Simulation summary

Sn on Si's site near the interface of pseudomorphic Si0.75Ge0.25 on Si(001), 2.0 Å into the Si from interface 1, at a site bonded to 4 Si; HISS (remark: one site in one model; shallow levels aren't counted); sole stable charge state within the Si0.75Ge0.25 band gap: 0.00 e